First-principles data

RPBE run on Mo substituting for Al at the coincidence interface of Al3Sc(111) with Ru(0001), one solute atom per 0.87 nm², matched at 3:13 surface cells, rotated by 16.1°, Ru strained by 2.7% and 2.7% (remark: not checked against measurements; an idealized interface, with no sites tried inside the Ru) finished: lowest segregation energy, referenced to a substitutional site in bulk Al3Sc (negative values favour segregation) = -0.11 eV
r²SCAN+rVV10 run on interfacial Co replacing Al in the CSL-matched interface of Al3Sc(111) with a two-layer graphene stack, one solute atom per 0.87 nm², matched at 3:16 surface cells, rotated by 30°, graphene strained by 1.8% and 1.8% (remark: not checked against measurements; an idealized interface, with no sites tried inside the graphene) finished: lowest segregation energy, referenced to a substitutional site in bulk Al3Sc (negative values favour segregation) = 0.38 eV